Simulation summary

Q: What does r²SCAN + Boltzmann transport with electron-phonon scattering give for Cd$_{3}$Y (Fm$\bar{3}$m, No. 225) (remark: this method missed its lab check on Hall coefficients for a constant mean free path)?
A: The low-field Hall coefficient R$_{0}$ at T = 295 K is -4.58 ×10⁻¹⁰ m³/C and the phonon-limited Hall mobility μ$_{H}$ at 295 K is 32 cm2/V·s.

Q: What does PBEsol + Boltzmann transport with a constant mean free path give for LaNiSi2 (Cmcm) (r2SCAN structure, axes c < a < b) (remark: the same calculation in r2SCAN missed its lab check; so anisotropic that a polycrystal's value can lie far from the mean)?
A: The ordinary R$_{H}$ (B ∥ a, B → 0, 295 K) is 3.16 ×10⁻¹⁰ m³/C, the normal Hall coefficient at 295 K (low field along b, negative for n-type conduction) is 0.081 ×10⁻¹⁰ m³/C, the R$_{H}$ (ordinary, B → 0, B ∥ c, T = 295 K, negative if electron-like) is 2.52 ×10⁻¹⁰ m³/C and the ordinary Hall coefficient R$_{0}$ in the weak-field limit at 295 K, averaged over directions (negative for electron-like carriers) is 1.92 ×10⁻¹⁰ m³/C.